DFT results

## InGaZnO₄ with an amorphous structure, O atom (bonded to 1 Ga and 2 Zn; 3.84 Å from the defect) at an O vacancy holding two H (charge +2; as one H on metal and a hydroxyl; the missing O was bonded to 2 In and 1 Zn; nearest metals In at 2.0 Å, In at 2.3 Å, Zn at 2.7 Å, Ga at 3.4 Å and Ga at 3.6 Å)
DFT-r2SCAN results
remark: not checked against measurements; a learned potential made the glass; the structure isn't a minimum in HSE06; without the cell's charged background, about 0.2 eV higher per unit of positive charge; with the core hole its sign may differ
O 1s XPS binding energy shift (initial-state approximation) referenced to the mean of all O sites in the defect-free film: 0.47 eV
O 1s binding energy shift without final-state effects, relative to the same atom in the absence of the defect: 0.23 eV

## non-crystalline In–Ga–Zn oxide with [In]:[Ga]:[Zn] = 2:2:1, O atom (bonded to 2 In and 1 Ga at 1.89 to 2.31 Å), defect-free, quenched sample 1
DFT-r2SCAN results
remark: such values missed their lab check; a learned potential made the glass
C_Q (e²qQ/h) of ¹⁷O: -3.68 MHz
asymmetry parameter η of the electric field gradient tensor: 0.79